DFT results

| Crystal | Symmetry | Method | Result |
|---|---|---|---|
| Zr₁₀RbO₄N₈ | P2₁/m | r2SCAN | flatness of the equilibrium shape 4.24; share of the equilibrium shape on its main form of face 70 %; mean surface energy of the equilibrium shape 0.71 J/m² |
| HfZr3O8 | P1 | r2SCAN | flatness of the equilibrium shape 1.12; share of the equilibrium shape on its main form of face 22 %; sphericity of the equilibrium shape 0.88 |